Relaxed structures from a DFT study of interstitial H near the interface of amorphous Al2O3 on amorphous SiO2

They can include metastable forms and reference structures, such as a clean host or a free molecule. Learned potentials proposed many of the starting structures, and made any amorphous part.

A periodic cell (Al104HO296Si70, charge -1), relaxed in HSE06:
471
Lattice="11 11 0 -11 11 0 0 0 24.3453" pbc="T T T"
Al 2.396 19.381 0.046
Al 2.549 2.88 0.134
Al 2.375 8.727 0.084
Al -5.59 11.993 0.126
Si 7.127 7.412 0.23
Al 5.325 12.003 0.169
Al 2.519 13.962 0.18
O 2.883 17.347 0.199
O 1.059 1.956 0.334
Si -3.84 7.439 0.278
O -6.805 8.707 0.343
O 4.188 8.681 0.289
Si -2.071 5.181 0.438
O 3.017 6.118 0.364
O 1.077 13.001 0.428
Si -2.137 16.145 0.442
O -6.875 13.13 0.504
O 4.079 13.207 0.547
O -8.633 10.277 0.599
Al 6.025 15.835 0.586
O 2.547 10.397 0.731
Al -10.12 11.226 0.741
Al -5.043 15.933 0.716
Al -0.437 2.849 0.845
Al 1.02 11.268 0.857
Al -0.481 13.814 0.885
O 8.125 8.391 1.13
O -1.542 1.606 1.184
O -3.327 4.378 1.152
O -4.91 6.56 1.185
O -1.518 12.517 1.219
O -3.381 15.375 1.191
Al -1.146 18.766 1.186
O 6.149 6.621 1.267
Al -1.106 7.772 1.266
O -2.869 8.316 1.279
Al -7.161 10.026 1.586
O -1.448 17.052 1.642
O -1.405 6.05 1.672
O 1.92 8.048 1.669
O -5.829 11.172 1.728
O 1.897 18.981 1.7
O 2.645 3.579 1.785
Al 4.179 9.765 1.815
O 5.164 11.247 1.784
O 2.65 14.787 1.795
Al 2.386 17.29 1.945
Al 2.507 6.403 1.993
O -5.582 15.086 2.133
O 5.456 15.136 2.074
Al -6.805 13.897 2.187
Al 4.176 13.995 2.211
O -0.017 3.602 2.392
O -0.081 14.579 2.42
O -10.355 10.892 2.495
O -0.454 19.559 2.535
O -0.421 8.52 2.632
O 5.677 8.731 2.625
Al 7.404 9.208 2.631
O 0.674 10.867 2.568
Al -2.493 12.269 2.58
Al 8.512 12.346 2.563
O -3.49 10.83 2.801
O 7.508 10.922 2.765
Al 1.283 20.206 2.838
Al -5.559 6.772 2.92
Al -3.566 9.089 2.856
Al 1.332 9.2 2.921
Al -3.854 4.147 3.012
Al -0.632 5.163 3.021
O 1.323 5.571 3.03
O -5.167 8.448 2.971
Al -3.912 15.122 3.037
Al -0.707 16.166 3.014
O 1.176 16.57 3.007
O -3.916 13.262 3.115
O 7.092 13.322 3.146
Al 1.579 3.699 3.202
O -7.916 9.883 3.162
Al 1.506 14.717 3.23
O 3.696 17.429 3.18
O 3.737 6.608 3.321
O 3.137 9.806 3.258
Al -5.063 11.842 3.265
Al 5.919 11.919 3.3
Al 5.493 7.082 3.405
O -6.59 12.932 3.639
O -2.217 4.408 3.677
O 4.424 13.055 3.671
O -2.253 15.374 3.714
Al 0.329 0.885 3.912
O -1.377 1.39 3.943
O -4.638 5.611 3.935
O 8.341 8.395 3.86
O 1.659 13.02 3.896
O 1.635 2.031 3.966
Al 0.32 11.898 3.953
O -1.401 12.374 3.974
O -4.621 16.572 4.001
O -2.578 8.38 4.096
O -0.943 17.327 4.301
Al -0.814 19.047 4.253
O 2.843 4.066 4.429
O -0.785 6.257 4.364
Al -0.77 7.99 4.362
O 2.758 15.089 4.457
O 0.979 19.561 4.471
O 0.995 8.574 4.559
Al -7.137 10.289 4.678
O -5.447 10.804 4.675
O 5.517 10.874 4.712
Al 2.965 5.777 4.776
Al 3.856 10.259 4.787
Al 3.021 16.777 4.776
Al -7.832 13.335 5.003
Al 3.138 13.35 5.002
O 5.953 7.792 5.159
Al -2.007 16.285 5.33
Al -1.61 2.377 5.388
O -0.204 3.401 5.405
Al -1.854 5.155 5.353
O -10.748 10.898 5.427
Al -1.62 13.442 5.373
O -0.12 14.317 5.402
Al 7.782 8.292 5.527
O 0.218 10.916 5.475
O -7.446 8.801 5.604
O -8.003 11.525 5.608
O 2.962 11.538 5.633
O 3.545 8.782 5.714
Al -4.782 5.928 5.763
Al -3.092 8.192 5.803
O 4.392 16.746 5.829
Al -4.862 16.999 5.833
O 4.317 5.782 5.879
O 7.976 10.084 5.906
Al 1.857 19.345 5.938
O -2.708 3.6 6.019
O -3.005 6.359 5.988
Al 1.865 8.326 6.026
O 1.92 6.58 6.15
O -3.031 10.03 6.096
O -2.654 14.706 6.072
O -3.088 17.549 6.092
O 1.965 17.606 6.101
O -1.214 19.427 6.058
O -4.882 7.719 6.181
O -1.175 8.309 6.203
Al -4.503 11.014 6.214
Al 6.485 10.964 6.249
Al 9.68 10.4 6.373
Al -1.343 10.498 6.423
Al 1.559 11.149 6.616
Al -9.421 11.157 6.571
O -4.441 12.653 6.572
O 9.489 12.222 6.693
O -1.549 12.293 6.71
O -7.514 13.958 6.703
O 3.483 13.98 6.697
O -0.789 16.518 6.668
O -0.751 5.463 6.778
Al 4.818 8.2 6.815
O 6.486 12.572 6.766
Al -6.277 8.512 6.879
Al -0.059 3.915 7.046
Al -0.093 14.973 6.994
O -4.974 15.539 6.959
O 6.057 15.556 6.994
Al -3.927 14.159 7.131
O 5.809 9.637 7.156
Al 7.06 14.12 7.153
Al 4.284 4.558 7.28
O -9.332 9.515 7.329
O -5.413 9.99 7.252
Al 4.301 15.567 7.261
H 5.775 7.006 7.429
O 1.631 9.521 7.379
Al -1.21 6.92 7.623
Al -1.301 17.928 7.567
O 1.232 1.452 7.691
O 1.502 4.219 7.699
O 1.224 12.474 7.702
O 1.478 15.262 7.66
Al 1.789 16.968 7.812
Al 1.783 5.933 7.854
O 10.069 10.466 8.134
O -0.943 10.531 8.162
Al 2.445 13.837 8.224
Al -0.535 1.289 8.297
Al 2.483 2.803 8.255
Al -0.537 12.355 8.31
O 3.49 16.893 8.312
O -0.93 3.084 8.365
O 3.47 5.848 8.369
O -0.917 14.148 8.359
O 0.387 17.96 8.419
O 0.424 6.962 8.479
O -2.274 8.129 8.515
O -7.028 8.755 8.506
O 3.988 8.756 8.472
O -2.291 19.121 8.506
O -2.357 16.706 8.727
O -2.327 5.708 8.764
Al 5.658 9.525 8.94
O -3.689 14.299 8.938
O 7.325 14.315 8.947
Al -8.597 9.383 8.991
Al 2.441 9.369 8.997
Al -5.327 9.611 8.992
O -6.785 14.604 8.983
O 4.211 14.661 8.975
Al -2.105 9.729 9.202
Al 8.879 9.714 9.184
O 7.272 10.391 9.245
Al -2.058 4.053 9.332
O -3.72 10.394 9.323
Al -2.079 15.069 9.324
Al -3.289 7.013 9.411
Al -3.323 18.01 9.405
O -4.814 7.926 9.621
O 5.012 11.065 9.644
O 6.198 7.954 9.745
O -5.983 11.117 9.712
Al -5.21 14.644 9.831
Al 5.798 14.666 9.817
O 1.888 2.717 9.941
O 1.898 13.733 9.921
O 2.393 10.849 9.951
O -8.612 10.854 9.952
O -0.21 1.01 10.145
Al 3.673 5.325 10.144
Al 3.682 16.332 10.094
O 1.703 5.443 10.201
O -0.206 12.054 10.153
O 1.712 16.456 10.153
Al 0.626 17.876 10.194
Al 0.653 6.883 10.251
O 1.883 8.2 10.298
O 1.854 19.201 10.269
Al 6.619 11.617 10.434
O -5.424 16.278 10.402
O 5.589 16.304 10.378
Al -4.371 11.64 10.516
O -1.496 9.875 10.803
O 9.46 9.862 10.796
Al -9.473 12.225 10.796
Al 1.551 12.235 10.782
O -1.243 4.154 10.876
O -2.745 12.215 10.921
O 8.239 12.213 10.858
O -1.297 15.153 10.877
O -3.254 6.754 11.138
O 3.973 6.846 11.147
Al -7.023 10.822 11.094
Al 3.993 10.808 11.061
O -5.108 13.403 11.107
O 5.867 13.399 11.064
O -3.24 17.698 11.138
O 3.965 17.863 11.093
Al -5.181 6.97 11.208
O -0.706 7.253 11.196
Si -1.376 11.419 11.178
Si 9.592 11.406 11.161
O -0.705 18.244 11.177
Al 1.472 3.946 11.281
Al 5.832 6.95 11.253
Al 1.499 14.957 11.257
Si 2.906 7.972 11.617
Si 2.887 18.968 11.585
O 3.281 4.134 11.686
O 3.298 15.154 11.659
O -7.357 9.309 11.842
O 3.657 9.317 11.868
O -5.238 10.91 11.937
O 5.773 10.91 11.882
O 3.063 11.97 12.031
Si -1.979 7.069 12.142
O -7.965 11.963 12.06
Si -1.97 18.05 12.134
O 0.886 2.341 12.179
O -3.441 3.962 12.185
O 0.922 13.357 12.169
O -3.451 14.976 12.282
Si -1.865 4.28 12.365
Si -1.867 15.278 12.384
O 0.878 4.924 12.634
Si -4.603 13.947 12.608
Si 6.403 13.942 12.551
O 0.888 15.935 12.595
O -0.832 11.612 12.687
O 10.109 11.614 12.678
O 1.969 18.365 12.747
O 1.961 7.362 12.76
O 5.993 7.708 12.831
O -5.023 7.752 12.779
O -1.788 5.737 13.034
O -1.752 16.735 13.045
O -2.451 8.246 13.137
O -2.441 19.223 13.138
Si 3.687 15.02 13.25
Si -0.279 1.986 13.288
Si 3.664 4.013 13.278
Si -0.233 12.996 13.287
O -5.736 14.839 13.34
O 5.29 14.852 13.298
O -1.319 3.184 13.387
Si 6.067 11.227 13.441
O -1.289 14.18 13.385
Si -4.954 11.229 13.496
O -4.187 12.67 13.513
O 6.83 12.672 13.458
Si 1.628 16.973 13.544
Si 1.622 5.974 13.567
Si -7.804 12.095 13.689
Si 3.224 12.096 13.66
Si -3.951 8.397 13.782
Si 7.069 8.393 13.799
O 3.053 5.304 14.042
O -7.936 13.677 13.995
O 3.1 13.679 13.969
O 3.06 16.303 14.018
O -4.157 9.996 14.114
O 6.869 10.004 14.069
O 4.635 11.486 14.14
O -6.393 11.489 14.179
O -8.909 11.203 14.439
O 2.122 11.206 14.422
O 0.092 1.712 14.827
O 0.685 6.416 14.784
O 0.141 12.729 14.827
O 0.682 17.406 14.757
O -3.975 7.694 15.236
O 7.035 7.75 15.282
Si -9.969 11.645 15.578
Si 1.056 11.63 15.564
O 0.249 10.371 16.123
Si 0.004 6.533 16.22
Si 0.004 17.518 16.197
O 0.242 21.387 16.158
O -1.185 16.443 16.441
O -0.615 18.994 16.446
O -1.167 5.44 16.468
O -0.639 8.001 16.452
Si -4.117 7.827 16.829
O 1.821 12.309 16.787
O -9.188 12.365 16.769
Si 6.872 7.849 16.876
O -5.575 7.268 17.244
O -3.882 9.408 17.247
O 1.158 6.306 17.312
O 5.414 7.29 17.293
Si -0.292 9.355 17.255
O 7.106 9.423 17.331
O 1.171 17.262 17.27
Si -0.285 20.342 17.266
O -3.176 6.731 17.553
O -2.848 12.194 17.59
O 8.198 12.184 17.606
O -3.184 17.732 17.568
O 1.683 3.762 17.703
O 1.745 14.729 17.672
Si -2.136 5.525 17.77
Si -2.142 16.524 17.755
O -2.782 4.019 17.947
O -7.776 8.279 17.9
O 3.23 8.328 17.968
O -1.544 9.996 18.027
Si -3.034 10.585 18.031
O -2.793 15.02 17.95
Si 1.856 2.226 18.11
O 9.467 9.959 18.059
Si 7.995 10.589 18.086
Si 1.908 13.199 18.104
Si 1.889 16.224 18.248
Si 1.861 5.252 18.288
O 3.422 5.684 18.295
Si -6.757 7.08 18.289
Si 4.228 7.102 18.34
O 3.449 16.659 18.27
O 0.743 9.024 18.434
O 0.762 20.013 18.435
Si -2.955 13.523 18.587
Si 8.04 13.525 18.58
O -7.711 13.017 18.834
O 3.354 12.953 18.785
O -1.253 6.065 19.025
Si -8.74 8.995 18.968
Si 2.218 8.984 19.034
O -1.225 17.063 18.984
O 0.744 1.666 19.17
O -8.265 10.5 19.174
O 0.811 12.708 19.211
O 6.55 13.29 19.201
O 2.643 10.488 19.344
O -4.412 13.291 19.286
O -3.752 10.728 19.481
O 7.337 10.784 19.563
O 1.11 5.249 19.732
O 1.14 16.234 19.692
O -6.257 7.237 19.837
O -1.87 13.435 19.808
O -1.93 2.449 19.851
O 4.717 7.222 19.891
Si -7.656 11.793 19.893
Si 3.383 11.787 19.91
Si 6.376 11.966 20.141
O 4.884 11.399 20.198
Si -4.622 11.926 20.156
Si -0.329 5.741 20.319
O -6.154 11.487 20.266
Si -0.298 16.742 20.272
O 2.392 19.146 20.34
O 2.332 8.066 20.365
Si 0.786 1.382 20.783
Si 0.887 12.427 20.821
O -1.282 4.705 21.107
Si -7.295 7.522 21.056
Si 3.674 7.516 21.11
O -8.637 12.161 21.148
O -1.235 15.703 21.065
Si -1.394 3.128 21.234
O 2.481 12.314 21.173
Si -1.382 14.133 21.202
O -0.102 0.147 21.295
O 0.137 11.112 21.349
O -0.003 6.83 21.433
O 0.03 17.846 21.367
O 0.127 2.646 21.528
O 6.657 12.387 21.641
O 0.113 13.619 21.574
O -4.222 12.153 21.667
O 3.389 17.206 21.921
O 3.429 6.237 22.042
O -6.618 8.61 22.033
O 4.312 8.715 21.985
O -1.054 19.968 22.125
O -0.971 9.015 22.177
O -2.427 13.833 22.386
O -2.36 2.768 22.469
Si -0.715 10.535 22.613
Si 10.074 10.508 22.553
Si 0.052 18.877 22.6
Si 0.07 7.866 22.657
O 8.619 11.167 22.77
O -2.115 11.282 22.835
Si -3.184 12.477 22.838
Si 7.71 12.496 22.844
O 1.561 19.373 22.902
O 1.585 8.336 22.974
O 2.616 4.005 23.214
Si 5.071 9.149 23.312
O 2.518 15.083 23.255
Si 3.451 16.381 23.305
Si 3.527 5.321 23.38
Si -5.924 9.155 23.351
O -5.892 10.725 23.369
O 5.197 10.717 23.395
O 6.456 8.319 23.454
O -4.497 8.406 23.552
O -5.922 15.898 23.617
O 4.983 15.942 23.605
O -2.966 6.258 23.906
O -2.96 17.242 23.881
O 0.056 10.506 24.018
O -0.439 18.357 24.045
O -0.177 21.53 23.962
O -0.487 7.375 24.085
O -0.972 4.206 24.226
O -4.042 12.665 24.181
O 6.85 12.754 24.18
O -1.041 15.146 24.254
